Computed values

At the r2SCAN + one-dimensional multiphonon theory with HSE06 coupling level, C on O's site in monoclinic ZrO2 in P21/c (on the O site with 3 Zr neighbours at a mean 2.09 Å, net spin 0 μB at charge +4 and 1 μB at charge +3) (remark: it has rearranged away from the named sites; from an extrapolated curve; other routes probably dominate; such values missed their lab check badly, and real capture can be far faster) shows a direct multiphonon capture cross-section at 300 K (electron capture at charge +4) of 4.8e-17 cm².

At the HSE06 + one-dimensional multiphonon theory level, the point defect W_{Hf} in hafnium oxide in Pca2_1, no. 29 (net spin 1 μB at charge -3 and 0 μB at charge -4) (remark: the repulsion is overstated; such values missed their lab check badly, and real capture can be far faster) shows a direct multiphonon capture cross-section at 300 K (electron capture at charge -3) of 2.2e-20 cm², a direct multiphonon capture cross-section at 150 K (electron capture at charge -3) of 4e-22 cm², a direct multiphonon capture cross-section at 450 K (electron capture at charge -3) of 1.5e-19 cm², a direct multiphonon capture coefficient at 300 K (electron capture at charge -3) of 1.8e-13 cm³/s and an activation energy of the capture cross-section near 300 K (electron capture at charge -3) of 0.13 eV.